alpha-quartz SiO2 (space group P3221), (0001) surface, 5.5 Å film | rigid-ion Morse (force field) | surface formation energy 2.65 J/m2; vs experiment: SiO2 (quartz, P3121): mean surface energy = 0.78 J/m² (powder)